We ran r2SCAN meta-GGA on trigonal CsK$_2$Yb(PO$_4$)$_2$ (#164) and found that its mean phonon frequency (Cs) is 67 cm-1, its mean phonon frequency (K) is 126 cm-1, its mean phonon frequency (Yb) is 140 cm-1, its mean phonon frequency (P) is 642 cm-1 and its mean phonon frequency (O) is 466 cm-1. We ran r2SCAN meta-GGA on trigonal BaIrSbO$_6$ (#149) and found that its mean phonon frequency (Ba) is 89 cm-1, its mean phonon frequency (Ir) is 195 cm-1, its mean phonon frequency (Sb) is 221 cm-1 and its mean phonon frequency (O) is 441 cm-1. We ran r²SCAN+rVV10 on tetragonal Ba(OH)Br·2H$_2$O (#129) and found that its mean phonon frequency (Ba) is 92 cm-1, its mean phonon frequency (O) is 377 cm-1, its mean phonon frequency (H) is 1625 cm-1 and its mean phonon frequency (Br) is 92 cm-1. When MgPtAsO6 (P-31c) is calculated with r2SCAN meta-GGA, the mean phonon frequency is 410 cm-1, the Debye temperature of the mean phonon frequency is 786 K, the widest phonon gap is 77 cm-1, the zero point energy is 76.2 meV/atom and the isochoric specific heat at 298 K is 0.411 J/(g K). When triclinic KC$_3$O$_5$N$_4$H (#2) is calculated with r2SCAN meta-GGA, the mean phonon frequency (K) is 116 cm-1, the mean phonon frequency (C) is 907 cm-1, the mean phonon frequency (O) is 484 cm-1, the mean phonon frequency (N) is 792 cm-1 and the mean phonon frequency (H) is 1657 cm-1. We ran r2SCAN meta-GGA on orthorhombic Sr$_2$GeO$_4$ (#70) and found that its mean phonon frequency (Sr) is 142 cm-1, its mean phonon frequency (Ge) is 294 cm-1 and its mean phonon frequency (O) is 413 cm-1. We ran r2SCAN meta-GGA on CuPtWO6 (Pc) and found that its mean phonon frequency (Cu) is 197 cm-1, its mean phonon frequency (Pt) is 201 cm-1, its mean phonon frequency (W) is 186 cm-1 and its mean phonon frequency (O) is 475 cm-1. When trigonal BaNbSbO$_6$ (#163) is calculated with r2SCAN meta-GGA, the mean phonon frequency (Ba) is 86 cm-1, the mean phonon frequency (Nb) is 240 cm-1, the mean phonon frequency (Sb) is 229 cm-1 and the mean phonon frequency (O) is 438 cm-1. We ran r2SCAN meta-GGA on Cu2Sb-type MnFeAs and found that its mean phonon frequency (Mn) is 156 cm-1, its mean phonon frequency (Fe) is 187 cm-1 and its mean phonon frequency (As) is 177 cm-1. When tetragonal ordered Mg$_{0.5}$Cd$_{0.5}$SnP$_2$ (#82) is calculated with r²SCAN+rVV10, the mean phonon frequency (Mg) is 250 cm-1, the mean phonon frequency (Cd) is 98 cm-1, the mean phonon frequency (Sn) is 136 cm-1 and the mean phonon frequency (P) is 281 cm-1. We ran r2SCAN meta-GGA on BiPtSbO₆ (No. 163) and found that its mean phonon frequency (Bi) is 94 cm-1, its mean phonon frequency (Pt) is 199 cm-1, its mean phonon frequency (Sb) is 234 cm-1 and its mean phonon frequency (O) is 450 cm-1. We ran r²SCAN+U on cubic Ca$_3$Cr$_2$Ti$_3$O$_{12}$ (#230) and found that its mean phonon frequency (Ca) is 212 cm-1, its mean phonon frequency (Cr) is 306 cm-1, its mean phonon frequency (Ti) is 380 cm-1 and its mean phonon frequency (O) is 435 cm-1. When monoclinic Li$_2$FeSiO$_4$ (#14) is calculated with r²SCAN+U, the mean phonon frequency (Li) is 434 cm-1, the mean phonon frequency (Fe) is 197 cm-1, the mean phonon frequency (Si) is 580 cm-1 and the mean phonon frequency (O) is 486 cm-1. When Cu2NiSiS4 (Fmm2) is calculated with r2SCAN meta-GGA, the mean phonon frequency is 241 cm-1, the Debye temperature of the mean phonon frequency is 462 K, the widest phonon gap is 97 cm-1, the zero point energy is 44.8 meV/atom and the isochoric specific heat at 298 K is 0.510 J/(g K). We ran r2SCAN meta-GGA on orthorhombic Cu$_2$MnGeS$_4$ and found that its mean phonon frequency (Cu) is 117 cm-1, its mean phonon frequency (Mn) is 157 cm-1, its mean phonon frequency (Ge) is 202 cm-1 and its mean phonon frequency (S) is 269 cm-1. We ran r2SCAN meta-GGA on B2 NiGa (#221) and found that its mean phonon frequency (Ni) is 144 cm-1 and its mean phonon frequency (Ga) is 172 cm-1. When Ca2Cu2HfS5 (C2/m) is calculated with r2SCAN meta-GGA, the mean phonon frequency (Ca) is 151 cm-1, the mean phonon frequency (Cu) is 122 cm-1, the mean phonon frequency (Hf) is 102 cm-1 and the mean phonon frequency (S) is 245 cm-1. When cubic LiZrNiGa (#216) is calculated with r2SCAN meta-GGA, the mean phonon frequency (Li) is 421 cm-1, the mean phonon frequency (Zr) is 177 cm-1, the mean phonon frequency (Ni) is 180 cm-1 and the mean phonon frequency (Ga) is 166 cm-1. We ran r2SCAN meta-GGA on Ag2SiF6 (C2/m) and found that its mean phonon frequency (Ag) is 76 cm-1, its mean phonon frequency (Si) is 549 cm-1 and its mean phonon frequency (F) is 340 cm-1. When Li(O2)4 (R-3m) is calculated with r²SCAN+rVV10, the mean phonon frequency is 371 cm-1, the Debye temperature of the mean phonon frequency is 712 K, the widest phonon gap is 877 cm-1, the zero point energy is 69.0 meV/atom and the isochoric specific heat at 298 K is 1.32 J/(g K). We ran r²SCAN+rVV10 on monoclinic Cs$_3$BAs$_2$ (#15) and found that its mean phonon frequency (Cs) is 54 cm-1, its mean phonon frequency (B) is 531 cm-1 and its mean phonon frequency (As) is 119 cm-1. We ran r2SCAN meta-GGA on monoclinic Gd$_2$ZnO$_4$ (#12) and found that its mean phonon frequency (Gd) is 143 cm-1, its mean phonon frequency (Zn) is 165 cm-1 and its mean phonon frequency (O) is 396 cm-1. When SnSO4 (Pnma) is calculated with r²SCAN+rVV10, the mean phonon frequency (Sn) is 101 cm-1, the mean phonon frequency (S) is 669 cm-1 and the mean phonon frequency (O) is 490 cm-1. We ran r²SCAN+rVV10 on orthorhombic Ba$_2$InAlSe$_5$ (#36) and found that its mean phonon frequency (Ba) is 88 cm-1, its mean phonon frequency (In) is 107 cm-1, its mean phonon frequency (Al) is 297 cm-1 and its mean phonon frequency (Se) is 129 cm-1. When orthorhombic PdSn is calculated with r2SCAN meta-GGA, the mean phonon frequency (Pd) is 121 cm-1 and the mean phonon frequency (Sn) is 125 cm-1. We ran r2SCAN meta-GGA on hexagonal CoRu$_7$ (#187) and found that its mean phonon frequency (Co) is 206 cm-1 and its mean phonon frequency (Ru) is 193 cm-1. We ran r²SCAN+rVV10 on cubic CuIn$_5$Se$_8$ (#216) and found that its mean phonon frequency is 130 cm-1, its Debye temperature of the mean phonon frequency is 250 K, its widest phonon gap is 12 cm-1, its zero point energy is 24.3 meV/atom and its isochoric specific heat at 298 K is 0.265 J/(g K). We ran r²SCAN+U on monoclinic Y$_2$FeCrO$_6$ (#14) and found that its mean phonon frequency (Y) is 182 cm-1, its mean phonon frequency (Fe) is 256 cm-1, its mean phonon frequency (Cr) is 322 cm-1 and its mean phonon frequency (O) is 429 cm-1. When orthorhombic CaSn (#63) is calculated with r2SCAN meta-GGA, the mean phonon frequency (Ca) is 147 cm-1 and the mean phonon frequency (Sn) is 100 cm-1. We ran r²SCAN+rVV10 on C4H6O7Sr (P21) and found that its mean phonon frequency (Sr) is 142 cm-1, its mean phonon frequency (H) is 1706 cm-1, its mean phonon frequency (C) is 946 cm-1 and its mean phonon frequency (O) is 470 cm-1. We ran r²SCAN+rVV10 on monoclinic Na(CH$_4$ON$_2$)Cl·H$_2$O (#5) and found that its mean phonon frequency (Na) is 184 cm-1, its mean phonon frequency (C) is 1002 cm-1, its mean phonon frequency (O) is 431 cm-1, its mean phonon frequency (N) is 627 cm-1, its mean phonon frequency (H) is 1686 cm-1 and its mean phonon frequency (Cl) is 130 cm-1. When L21 Fe$_2$TiSn is calculated with r2SCAN meta-GGA, the mean phonon frequency (Fe) is 198 cm-1, the mean phonon frequency (Ti) is 214 cm-1 and the mean phonon frequency (Sn) is 153 cm-1.